Computed values

| crystal | symmetry | system | theory | energy relative to the unstrained cell [meV/atom] | uniaxial stress, positive in tension [GPa] |
|---|---|---|---|---|---|
| GeSi4C5 | Cm | +1.5% axial strain in the [010] direction | GFN1-xTB (tight binding) | 2.640 | 4.939 |